Simulation summary

crystal  space group  case  lab value  functional  remark  result
Zn<sub>2</sub>PN<sub>3</sub>  Cmc2<sub>1</sub>, orthorhombic  -  -  DFT (r2SCAN)  -  lowest optical phonon at the zone centre (negative if imaginary) 130.8 cm⁻¹; mean lattice thermal conductivity at 300 K 28.57 W/(m K); mean lattice thermal conductivity at 300 K with a single isotope of each element 29.95 W/(m K)
Ba<sub>3</sub>Pb<sub>2</sub>SnS<sub>6</sub>  C2, monoclinic  -  -  GAM  -  volume 32 Å³ per atom
Mg<sub>2</sub>NiCu<sub>3</sub>  R-3m, rhombohedral  -  -  optB88-vdW  -  volume 14 Å³ per atom
AgHgPS<sub>4</sub>  Pc, monoclinic  -  -  DFT (PBEsol)  -  hole mass (harmonic mean over directions) 0.794 m_e; shear modulus (Hill average) 17.50 GPa; Young's modulus (Hill average) 45.04 GPa; Poisson's ratio (Hill average) 0.287; longitudinal speed of sound in a polycrystal 3.350 km/s; transverse speed of sound in a polycrystal 1.832 km/s
RbKAuAs  P2<sub>1</sub>/m, monoclinic  fixed RbKAgAs cell  -  DFT (PBEsol)  doubtful  mean electronic relative permittivity 7.807; long-wavelength refractive index (mean over directions) 2.794
Y2LaGaN  P4/mmm  -  -  DFT (PBEsol)  -  elastic constant C33 182.8 GPa; elastic constant C44 42.67 GPa; Drude plasma energy (mean over directions) 3.249 eV; Drude plasma energy (in the basal plane) 3.205 eV; Drude plasma energy (along c) 3.335 eV; resistivity times mean free path, ρλ (mean over directions) 22.07 10⁻¹⁶ Ω m²
MgSe  R3m, rhombohedral  -  -  DFT (PBEsol)  -  transverse speed of sound in a polycrystal 2.124 km/s; elastic Debye temperature 239.9 K
ScRhNi2  P4/mmm  -  -  SevenNet-0 (machine-learned potential)  without LO-TO splitting  highest zone-center phonon 230 cm⁻¹
TiSi4TaC6  P3m1  -1.2% biaxial strain in the (10-10) plane  -  DFT (r2SCAN)  doubtful: the average over energy may be far from the value at the Fermi level itself, and can even change the other way  density of states within about 0.4 eV of the Fermi level 0.160 states/eV per atom
CdZr<sub>2</sub>N  R-3m, rhombohedral  -  -  PET-OMat-S (machine-learned potential)  -  volume 18 Å³ per atom
InAl<sub>2</sub>N<sub>3</sub>  I-4m2, tetragonal  5 GPa  -  DFT (r2SCAN)  -  volume 12 Å³ per atom
Ga3Al3Sb4As2  P3m1  -  -  PET-OMat-S (machine-learned potential)  -  shear modulus (Hill average) 30.81 GPa; Young's modulus (Hill average) 76.87 GPa; elastic constant C11 96.74 GPa; elastic constant C12 30.80 GPa; elastic constant C13 23.87 GPa; elastic constant C33 106.3 GPa
VPbO<sub>2</sub>  R-3m, rhombohedral  +1% [11-20] uniaxial strain  -  PBEsol+SOC  -  density of states within about 0.2 eV of the Fermi level 0.877 states/eV per atom; largest spin moment on one atom 1.662 μB; largest orbital moment on one atom, in size 0.046 μB
β-BeO  -  biaxial ε<sub>∥</sub> = +2.4%, (100) plane  unstrained BeO (P63mc): thermal conductivity 2.5 W/(cm K) (approximate), thermal conductivity 220 W/(m K); unstrained BeO (bromellite, P63mc): thermal conductivity 370 W/(m K) (in the basal plane)  DFT (PBEsol)  -  lowest optical phonon at the zone centre (negative if imaginary) 190.5 cm⁻¹; mean lattice thermal conductivity at 300 K 167.2 W/(m K); lattice thermal conductivity across the c axis at 300 K 133.4 W/(m K); lattice thermal conductivity along the c axis at 300 K 234.8 W/(m K); mean lattice thermal conductivity at 300 K with a single isotope of each element 168.6 W/(m K)
MgHgZn<sub>2</sub>Se<sub>4</sub>  P-4m2, tetragonal  -  -  PET-OMat-S (machine-learned potential)  -  volume 26 Å³ per atom
Mg<sub>4</sub>Au<sub>4</sub>GaHg<sub>3</sub>  P-43m, cubic  -  -  DFT (r2SCAN)  -  density 9.865 g/cm³; mean distance to the nearest neighbour 2.718 Å; lattice constant a 6.399 Å; mean distance from the Hg site to its 4 nearest neighbours 2.830 Å
RuPdZnGa  Pmmm, orthorhombic  -  -  PET-OMAD-S (machine-learned potential)  -  bulk modulus 177 GPa
Hg<sub>5</sub>S<sub>3</sub>SeTe  R3m, rhombohedral  -  -  DFT (r2SCAN)  -  volume 28 Å³ per atom
L12 TiCo<sub>3</sub>  Pm-3m, cubic  biaxial ε<sub>∥</sub> = +1.2%, (110) plane  -  DFT (r2SCAN)  doubtful  lowest optical phonon at the zone centre (negative if imaginary) 173.0 cm⁻¹
Ti<sub>3</sub>VMo<sub>2</sub>Ru<sub>2</sub>N<sub>4</sub>  C2, monoclinic  -  -  DFT-LDA  -  density of states within about 0.4 eV of the Fermi level 0.658 states/eV per atom
BeCd<sub>2</sub>ZnSe<sub>4</sub>  R3m, rhombohedral  -  -  DD-r2SCANH  -  calculated smallest direct gap 2.283 eV
Nb2CrZn  P4/mmm  -  -  hybrid DFT (HSE06)  -  formation energy 0.2 eV per atom
α-ThSi2-type LaSi<sub>2</sub>  I4<sub>1</sub>/amd, tetragonal  -  resistivity 236 μΩ cm (293 K)  DFT (PBEsol)  -  phonon-limited resistivity at 300 K 20 μΩ cm
L21 VRu<sub>2</sub>Si  -  -  -  r2SCAN+SOC  not the ground state  density of states within about 0.2 eV of the Fermi level 0.551 states/eV per atom; largest spin moment on one atom 1.048 μB; largest orbital moment on one atom, in size 0.008 μB